We ran PBEsol on S on the F site in rhombohedral MgVF6 (R-3) (1 in 24) (remark: doubtful: the cells may differ in a second way, such as a distortion that only some of them made, so their differences needn't come from the stated change) and found that its N(E) within ~0.4 eV of EF is 0.422 states/eV per atom.
We ran LDA on monoclinic Y4SbBi3 (P2/c) (remark: doubtful) and found that its N(E) within ~0.4 eV of EF is 0.152 states/eV per atom.
When triclinic Ag7Cu (P-1) is calculated with r2SCAN (remark: doubtful: the k-mesh, or the interpolation on it, may be too coarse), the N(E) within ~0.4 eV of EF is 0.236 states/eV per atom.
When a neutral Sn vacancy in tetragonal Au2Cu2Sn (P4/mbm) (30-atom cell) is calculated with HSE06, the N(E) within ~0.4 eV of EF is 0.237 states/eV per atom.
When trigonal La2Ir (P-3m1) is calculated with r2SCAN+D3(BJ), the N(E) within ~0.4 eV of EF is 0.825 states/eV per atom.
We ran HSE06 on Cu on the Li site in cubic Li3SrTa4O12 (Im-3) (1 in 6) and found that its N(E) within ~0.4 eV of EF is 0.125 states/eV per atom.
We ran BEEF-vdW on Rh on the Au site in A15 Nb3Au (1 in 8) and found that its N(E) within ~0.4 eV of EF is 1.149 states/eV per atom.
We ran r2SCAN on Al substituting for Ga in Zr5Ga2C3 (C2/m) (1 in 6) and found that its N(E) within ~0.4 eV of EF is 0.297 states/eV per atom.